Simulation summary

Crystal & Case & Functional & Remark & Result \\
\hline
aqueous cleavage of the P-O bond of PO(OH)2-OPO(OH)2 (a cluster model of phosphosilicate glass) by F⁻ & 1 M etchant, 3 more waters treated explicitly, associative channel & LC-ωPBE-D3(BJ)/SMD//B3LYP-D4 & this method missed its lab check & ΔG of the reactant complex vs. separated reactants (25 °C) -47.3 kJ mol⁻¹; ΔG‡(TS1) vs. separated reactants (P–F formation + H transfer, 25 °C) 36.4 kJ mol⁻¹; ΔG(separated reactants → intermediate adduct) at 25 °C 6.5 kJ mol⁻¹; free energy at 25 °C of the transition state TS2 for P–O cleavage with 2-fold H transfer relative to the reactants at infinite separation 15.2 kJ mol⁻¹; ΔG(separated reactants → product complex) at 25 °C -76.4 kJ mol⁻¹ \\
the aqueous cleavage of the Sn-O bond of Sn(OH)3-OIn(OH)2(H2O) (a cluster model of an oxide of In, Ga, Zn or Sn, such as IGZO or ITO) by H2O2 (keeping its O-O bond) & 3 further explicit waters, etchant at 1 mol/L, a path on which the metal first binds the new group & PBE0-D3(BJ)/SMD//B3LYP-D4 & this method missed its lab check; includes the metal's uptake of water; the metal may hold too few waters; forms with a further bridge, which can be much lower, were left out & ΔG of the reactant complex vs. separated reactants (25 °C) -63.9 kJ mol⁻¹; Gibbs free energy of the first transition state (Sn-O bond formation) relative to the separated reactants at 25 °C -50.9 kJ mol⁻¹; free energy of intermediate 1 (bond not yet cleaved, new ligand other than water bound to the metal) at 25 °C with respect to the separated reactants -76.7 kJ mol⁻¹; Gibbs free energy of the second intermediate (bond intact, new non-water ligand on the metal) relative to the separated reactants at 25 °C -79.1 kJ mol⁻¹; G$_{rel}$ of the 3rd TS (Sn-O bond-breaking step, T = 25 °C, zero at isolated reactants) -38.6 kJ mol⁻¹; ΔG(separated reactants → product complex) at 25 °C -42.4 kJ mol⁻¹ \\
aqueous cleavage of the Si-O bond of SiH2(SiH3)-OH (a cluster model of silicon) by F⁻ & 1 M etchant, 3 more waters treated explicitly, associative channel & r²SCAN-D4/SMD//B3LYP-D4 & this method missed its lab check & ΔG of the reactant complex vs. separated reactants (25 °C) 12.8 kJ mol⁻¹; ΔG(separated reactants → intermediate adduct) at 25 °C 30.5 kJ mol⁻¹; ΔG(separated reactants → product complex) at 25 °C 31.7 kJ mol⁻¹ \\
Si-H bond breaking in SiHF$_2$-H (etch species: OH⁻, solvent: water) & 1 M etchant, 3 more waters treated explicitly, associative channel & LC-ωPBE-D3(BJ)/SMD//B3LYP-D4 & this method missed its lab check & ΔG of the reactant complex vs. separated reactants (25 °C) 32.5 kJ mol⁻¹; ΔG for forming the first intermediate, an adduct, from the separate reactants at 25 °C -58.3 kJ mol⁻¹; Gibbs free energy of TS2 (Si–H bond cleavage) relative to the separated reactants at 25 °C 26.3 kJ mol⁻¹; G$_{rel}$ of intermediate 2 after bond scission and attachment of a new group to the center (25 °C, reference: separated reactants) 19.8 kJ mol⁻¹; ΔG(separated reactants → product complex) at 25 °C -145.0 kJ mol⁻¹ \\
aqueous cleavage of the Si-O bond of Si(OH)-O at a corner of the cage Si4O6, whose other corners bear H (a cluster model of SiO2) by acid hydrolysis with H3O⁺ & 1 M etchant, 3 more waters treated explicitly, associative channel & ωB97M-V/SMD//B3LYP-D4 & this method missed its lab check; probably too high, as the hydronium must stay beside the bond & ΔG of the reactant complex vs. separated reactants (25 °C) 32.8 kJ mol⁻¹; Gibbs free energy of the first transition state (Si-O bond formation) relative to the separated reactants at 25 °C 67.4 kJ mol⁻¹; ΔG(separated reactants → intermediate adduct) at 25 °C 59.7 kJ mol⁻¹; free energy at 25 °C of the transition state TS2 for Si–O cleavage with 2-fold H transfer relative to the reactants at infinite separation 67.9 kJ mol⁻¹; ΔG(separated reactants → product complex) at 25 °C -19.7 kJ mol⁻¹ \\
reaction SiH(SiH$_3$)$_2$-SiH$_3$ + HF$_2$⁻ (Si-Si cleavage, aqueous, Si cluster model) & 1 M etchant, 3 more waters treated explicitly, associative channel & LC-ωPBE-D3(BJ)/SMD//B3LYP-D4 & this method missed its lab check & ΔG of the reactant complex vs. separated reactants (25 °C) 31.5 kJ mol⁻¹; G(TS1) − ΣG(isolated reactants) at 25 °C (Si–F bond formation and 2 H transfers) 79.9 kJ mol⁻¹; ΔG(separated reactants → intermediate adduct) at 25 °C 77.5 kJ mol⁻¹; free energy of the second transition state (Si–Si bond breaking with hydrogen transfer) with respect to the isolated reactants at 25 °C 127.4 kJ mol⁻¹; ΔG(separated reactants → product complex) at 25 °C -31.6 kJ mol⁻¹ \\
reaction of SiH(NH$_2$)$_2$-NHSiH$_3$ (H-rich nitride or polysilazane model cluster) with liquid water to break the Si–N bond with the aid of H$_3$PO$_4$ & 1 M etchant, 3 more waters treated explicitly, associative channel & ωB97M-V/C-PCM//B3LYP-D4 & this method missed its lab check & ΔG of the reactant complex vs. separated reactants (25 °C) 10.9 kJ mol⁻¹; Gibbs free energy of the first transition state (Si-O bond formation) relative to the separated reactants at 25 °C 11.3 kJ mol⁻¹; ΔG for forming the first intermediate, an adduct, from the separate reactants at 25 °C -13.2 kJ mol⁻¹; ΔG‡ of TS2 (2 H transfers) measured from the separated reactants at 25 °C 5.4 kJ mol⁻¹; Gibbs free energy of the second intermediate (adduct) relative to the separated reactants at 25 °C -59.1 kJ mol⁻¹; ΔG‡ for Si-O bond formation via TS3 measured from the separated reactants at 25 °C -16.6 kJ mol⁻¹ \\
HF$_2$⁻ attack on cluster-modeled low-k organosilicate (SiF$_3$-CH$_3$) in water with Si-C bond rupture & no further explicit waters, etchant at 1 mol/L, associative path & LC-ωPBE-D3(BJ)/SMD//B3LYP-D4 & this method missed its lab check; with so few waters the separated reactants lie too high, so the etchant seems too reactive & ΔG of the reactant complex vs. separated reactants (25 °C) 29.0 kJ mol⁻¹; ΔG(separated reactants → intermediate adduct) at 25 °C -0.9 kJ mol⁻¹; Gibbs energy of the second transition state relative to the separated reactants (Si-F forms, Si-C breaks and H transfer, 25 °C) 112.5 kJ/mol; ΔG(separated reactants → product complex) at 25 °C -118.8 kJ mol⁻¹ \\
hydrolytic cleavage by H$_3$O⁺(aq) of the Si–O bond in Si(NH$_2$)(OH)$_2$-OSiH$_3$ (a molecular model of SiO_xN_y) & 1 M etchant, 3 more waters treated explicitly, associative channel & LC-ωPBE-D3(BJ)/SMD//B3LYP-D4 & this method missed its lab check & ΔG of the reactant complex vs. separated reactants (25 °C) -3.6 kJ mol⁻¹; Gibbs free energy of the first transition state (Si-O bond formation) relative to the separated reactants at 25 °C 6.7 kJ mol⁻¹; ΔG for forming the first intermediate, an adduct, from the separate reactants at 25 °C -6.5 kJ mol⁻¹; Gibbs free energy of the second intermediate (adduct) relative to the separated reactants at 25 °C 2.1 kJ mol⁻¹; ΔG‡ for H transfer via TS3 measured from the separated reactants at 25 °C 16.5 kJ mol⁻¹; ΔG(separated reactants → adduct IM3) at 25 °C 9.5 kJ mol⁻¹ \\
aqueous cleavage of the Si-B bond of Si(OH)3-BH3⁻ (a cluster model of boron-doped silicon) by OH⁻ & dissociative route in 1 M etchant with 3 extra explicit solvent waters & r²SCAN-D4/SMD//B3LYP-D4 & this method missed its lab check; continuum solvation is poor at so high a charge & ΔG of the reactant complex vs. separated reactants (25 °C) 7.1 kJ mol⁻¹; Gibbs energy of the first transition state relative to the separated reactants (Si-B breaks and 2 H transfers, 25 °C) 106.6 kJ/mol; Gibbs free energy of the intermediate (bond cleaved, nothing in its place) relative to the separated reactants at 25 °C 15.0 kJ mol⁻¹; Gibbs free energy change ΔG on going from the separated reactants to the second TS (Si–O bond formation) at 25 °C 47.1 kJ mol⁻¹; ΔG(separated reactants → product complex) at 25 °C -111.2 kJ mol⁻¹ \\
Si–H bond scission by F⁻(aq) in the silicon model cluster Si(SiH$_3$)$_3$–H & 1 M etchant, +3 explicit H2O, direct reaction, no adduct formed & LC-ωPBE-D3(BJ)/SMD//B3LYP-D4 & this method missed its lab check & ΔG of the reactant complex vs. separated reactants (25 °C) 35.8 kJ mol⁻¹; Gibbs free energy of activation for Si–F bond formation, Si–H bond cleavage and H transfer at 25 °C relative to the separated reactants 137.1 kJ mol⁻¹; ΔG(separated reactants → product complex) at 25 °C 14.1 kJ mol⁻¹ \\
aqueous cleavage of the Ga-N bond of [Ga(OH)3-NH2]⁻ (a cluster model of GaN in an alkali) by acid hydrolysis with H3O⁺ & hydrolysis reaction, 3 additional explicit waters, etchant concentration 1 mol/L & PBE0-D3(BJ)/SMD//B3LYP-D4 & this method missed its lab check; includes the metal's uptake of water; the metal may hold too few waters & ΔG of the reactant complex vs. separated reactants (25 °C) -101.9 kJ mol⁻¹; Gibbs free energy of activation for Ga–N bond cleavage at 25 °C relative to the separated reactants -60.1 kJ mol⁻¹; ΔG(separated reactants → product complex) at 25 °C -98.3 kJ mol⁻¹ \\
aqueous Ge(OH)$_2$F-SiH$_3$ + OH⁻ reaction (Ge–Si cleavage, SiGe cluster model) & 1 M etchant, 3 more waters treated explicitly, associative channel & PBE0-D3(BJ)/SMD//B3LYP-D4 & this method missed its lab check & ΔG of the reactant complex vs. separated reactants (25 °C) -2.6 kJ mol⁻¹; ΔG‡(TS1) vs. separated reactants (Ge–O formation + H transfer, 25 °C) 17.2 kJ mol⁻¹; ΔG(separated reactants → intermediate adduct) at 25 °C -19.8 kJ mol⁻¹; ΔG(TS2, Ge–Si cleavage + H transfer) vs. separated reactants at 25 °C 88.8 kJ mol⁻¹; ΔG(separated reactants → product complex) at 25 °C -38.1 kJ mol⁻¹ \\
aqueous oxidation of the Si-Ge bond of SiH-Ge at a corner of a ten-atom cage cut from silicon and capped with H, as on a (111) face, with Si elsewhere (a cluster model of SiGe) by H2O2 & extra explicit H2O: 3, etchant: 1 mol/L, reaction type: multistep oxidation & ωB97M-V/C-PCM//B3LYP-D4 & this method missed its lab check & ΔG of the reactant complex vs. separated reactants (25 °C) 37.9 kJ mol⁻¹; ΔG(separated reactants → intermediate adduct) at 25 °C 109.1 kJ mol⁻¹; ΔG(TS2) vs. separated reactants (Ge–O forming, Si–Ge and O–O breaking, H transfer, 25 °C) 148.2 kJ mol⁻¹; ΔG(separated reactants → product complex) at 25 °C -366.2 kJ mol⁻¹ \\
HF-assisted hydrolysis of the Si–N bond in the silicon nitride cluster model Si(NH$_2$)$_3$-N(SiH$_3$)$_2$ in aqueous solution & 1 M etchant, 3 more waters treated explicitly, associative channel & LC-ωPBE-D3(BJ)/SMD//B3LYP-D4 & this method missed its lab check & ΔG of the reactant complex vs. separated reactants (25 °C) -7.1 kJ mol⁻¹; Gibbs free energy of the first transition state (Si-O bond formation) relative to the separated reactants at 25 °C 26.8 kJ mol⁻¹; ΔG for forming the first intermediate, an adduct, from the separate reactants at 25 °C -6.1 kJ mol⁻¹; ΔG‡ of TS2 (2 H transfers) measured from the separated reactants at 25 °C 4.6 kJ mol⁻¹; Gibbs free energy of the second intermediate (adduct) relative to the separated reactants at 25 °C -2.0 kJ mol⁻¹; ΔG(separated reactants → TS3) at 25 °C with 2 H transfers in TS3 5.9 kJ mol⁻¹ \\
Si-O scission by HF with H$_3$PO$_4$ (aqueous, SiO$_2$ modeled as the cluster Si(OH)F$_2$-OSiH$_3$) & associative mechanism, 3 additional explicit waters, preformed etchant complex at 1 mol/L & ωB97M-V/C-PCM//B3LYP-D4 & this method missed its lab check & ΔG of the reactant complex vs. separated reactants (25 °C) 21.1 kJ mol⁻¹; ΔG‡(TS1) vs. separated reactants (Si–F formation + H transfer, 25 °C) 48.3 kJ mol⁻¹; ΔG for forming the first intermediate, an adduct, from the separate reactants at 25 °C 26.7 kJ mol⁻¹; Gibbs free energy of the second intermediate (adduct) relative to the separated reactants at 25 °C 61.0 kJ mol⁻¹; ΔG(separated reactants → product complex) at 25 °C 27.9 kJ mol⁻¹ \\
the aqueous cleavage of the Zr-O bond of ZrF3-OZr(OH)3 (a cluster model of ZrO2) by OH⁻ & 3 further explicit waters, etchant at 1 mol/L, hydrolysis & ωB97M-V/C-PCM//B3LYP-D4 & this method missed its lab check; includes the metal's uptake of water; the metal may hold too few waters; forms with a further bridge, which can be much lower, were left out & ΔG of the reactant complex vs. separated reactants (25 °C) -191.1 kJ mol⁻¹; Gibbs free energy of activation for Zr–O bond cleavage at 25 °C relative to the separated reactants -119.0 kJ mol⁻¹; ΔG(separated reactants → product complex) at 25 °C -179.9 kJ mol⁻¹ \\
the aqueous cleavage of the Si-Ge bond of Si(GeH3)(OH)2-GeH3 (a cluster model of SiGe) by OH⁻ with N(CH3)4⁺ & 3 further explicit waters, etchant at 1 mol/L, its parts already together, associative path & LC-ωPBE-D3(BJ)/SMD//B3LYP-D4 & this method missed its lab check & ΔG of the reactant complex vs. separated reactants (25 °C) -17.1 kJ mol⁻¹; Gibbs free energy of the first transition state (Si-O bond formation) relative to the separated reactants at 25 °C 37.4 kJ mol⁻¹; ΔG for forming the first intermediate, an adduct, from the separate reactants at 25 °C -0.2 kJ mol⁻¹; Gibbs free energy of TS2 (Si–Ge bond cleavage) relative to the separated reactants at 25 °C 9.8 kJ mol⁻¹; G$_{rel}$ of intermediate 2 after bond scission and attachment of a new group to the center (25 °C, reference: separated reactants) -30.3 kJ mol⁻¹; ΔG‡ for H transfer via TS3 measured from the separated reactants at 25 °C -24.3 kJ mol⁻¹ \\
breaking of the Ge-O bond in a cluster model of GeO$_2$, Ge(OH)$_3$-OGeH$_3$, on reaction with HCl in the aqueous phase & associative mechanism, 3 additional explicit waters, preformed etchant complex at 1 mol/L & PBE0-D3(BJ)/SMD//B3LYP-D4 & this method missed its lab check & ΔG of the reactant complex vs. separated reactants (25 °C) 5.0 kJ mol⁻¹; ΔG‡(TS1) vs. separated reactants (Ge–Cl formation + H transfer, 25 °C) 12.1 kJ mol⁻¹; ΔG(separated reactants → intermediate adduct) at 25 °C 14.2 kJ mol⁻¹; Gibbs free energy of TS2 (Ge–O bond cleavage) relative to the separated reactants at 25 °C 31.2 kJ mol⁻¹; ΔG(separated reactants → product complex) at 25 °C 14.8 kJ mol⁻¹ \\
Si–O scission (cluster: Si(CH$_3$)(OH)$_2$-OSiH$_3$, model for: low-k OSG, etchant: HF, solvent: water) & 1 M etchant, 3 more waters treated explicitly, associative channel & LC-ωPBE-D3(BJ)/SMD//B3LYP-D4 & this method missed its lab check & ΔG of the reactant complex vs. separated reactants (25 °C) 16.5 kJ mol⁻¹; ΔG‡(TS1) vs. separated reactants (Si–F formation + H transfer, 25 °C) 76.1 kJ mol⁻¹; ΔG for forming the first intermediate, an adduct, from the separate reactants at 25 °C 66.2 kJ mol⁻¹; Gibbs free energy of the second intermediate (adduct) relative to the separated reactants at 25 °C 49.1 kJ mol⁻¹; ΔG(separated reactants → product complex) at 25 °C 13.2 kJ mol⁻¹ \\
oxidative attack of aqueous H$_2$O$_2$, accompanied by the H$_3$O⁺ ion, on the Ge–Si bond of the GeH$_2$(SiH$_3$)-SiH$_3$ cluster representing SiGe & 3 additional explicit water molecules, 1 M preassociated etchant, single-step oxidation & r²SCAN-D4/SMD//B3LYP-D4 & this method missed its lab check & ΔG of the reactant complex vs. separated reactants (25 °C) 27.1 kJ mol⁻¹; Gibbs energy of the transition state relative to the separated reactants (Ge-O forms, Si-O forms, Ge-Si breaks, O-O breaks and 2 H transfers, 25 °C) 84.1 kJ/mol; ΔG(separated reactants → product complex) at 25 °C -400.0 kJ mol⁻¹ \\
silicon nitride wet-etch step in which H2O cleaves the Si-N bond of the model cluster SiF$_3$-NH$_2$ in aqueous solution & 3 additional explicit water molecules, pure water, associative mechanism & r²SCAN-D4/SMD//B3LYP-D4 & this method missed its lab check & ΔG of the reactant complex vs. separated reactants (25 °C) 18.3 kJ mol⁻¹; ΔG for forming the first intermediate, an adduct, from the separate reactants at 25 °C 3.6 kJ mol⁻¹; Gibbs free energy of the second intermediate (adduct) relative to the separated reactants at 25 °C 4.1 kJ mol⁻¹; ΔG(separated reactants → adduct IM3) at 25 °C -52.3 kJ mol⁻¹; ΔG$_{TS4}$ relative to the sum of the isolated reactants (Si-N scission, T = 25 °C) -17.2 kJ mol⁻¹; ΔG(separated reactants → product complex) at 25 °C -86.9 kJ mol⁻¹ \\
water-induced Si–C bond rupture in a low-κ organosilicate modeled as a Si(CH$_3$)$_3$-CH$_3$ cluster in aqueous solution & 3 further explicit waters, in pure water, dissociative path & DLPNO-CCSD(T)/CBS//B3LYP-D4 plus ωB97M-V/SMD solvation & this method missed its lab check & ΔG of the reactant complex vs. separated reactants (25 °C) 23.8 kJ mol⁻¹; Gibbs energy of the first transition state relative to the separated reactants (Si-C breaks and H transfer, 25 °C) 233.0 kJ/mol; Gibbs free energy of the intermediate (bond cleaved, nothing in its place) relative to the separated reactants at 25 °C 223.7 kJ mol⁻¹; ΔG(separated reactants → product complex) at 25 °C -72.7 kJ mol⁻¹ \\
Si–C cleavage reaction of Si(CH$_2$SiH$_3$)$_2$F-CH$_2$SiH$_3$ (a cluster modeling SiC or SiCO) with HF in water & 1 M etchant, 3 more waters treated explicitly, associative channel & r²SCAN-D4/SMD//B3LYP-D4 & this method missed its lab check & ΔG of the reactant complex vs. separated reactants (25 °C) 26.5 kJ mol⁻¹; ΔG(separated reactants → intermediate adduct) at 25 °C 59.9 kJ mol⁻¹; G(TS2) − ΣG(isolated reactants) for Si–C breaking with 2 H transfers at 25 °C 150.9 kJ mol⁻¹; ΔG(separated reactants → product complex) at 25 °C -71.9 kJ mol⁻¹ \\